First-principles data

Formula; Case; Theory; Remark; Result
amorphous Al2O3 film surface with an areal OH density of 7.2/nm²; "reaction WF6 → WF5* + F* at a full inhibitor layer of bis(dimethylamino)dimethylsilane (bound by SiMe2(NMe2)2 + H* → SiC4H12N* + C2H7N; 1.8 per nm²), 1.11 nm² cell"; r2SCAN+rVV10; "not checked against measurements; from a constrained structure, not a true saddle; one patch of a glass that a learned potential made; other bonds change too; the slab has a lower form; the top may be a constrained point on the way into the layer"; "energy of the transition state with respect to the separated reactants -0.23 eV; inhibitor-induced shift in transition-state energy (inhibited minus uninhibited surface, each at its best site) 1.23 eV"
α-cristobalite SiO2(101) surface with 4.9 single silanol groups per nm²; "N atom (in a molecule with no bond to the surface; bonded to 2 C; accepting an H bond from O) of intact adsorbed imidazole, coverage 0.61 per nm²"; r2SCAN ΔSCF on r2SCAN+rVV10 geometries; its lab check passed, but had no case like this; N 1s XPS binding energy referred to the vacuum level of the surface before adsorption and calibrated to a single measured peak 404.59 eV
CH3C(O)NCH(a) → CH3C(O)NC(a) + H(a) on the Ru(10-15) facet; -; rev-vdW-DF2; this method missed its lab check; transition-state energy relative to the adsorbed reactant 0.42 eV
Σ13 [-111](431) symmetric tilt boundary in CsCl-type IrAl; -; RPBE; not checked against measurements; grain-boundary energy, γ_GB 1.139 J/m²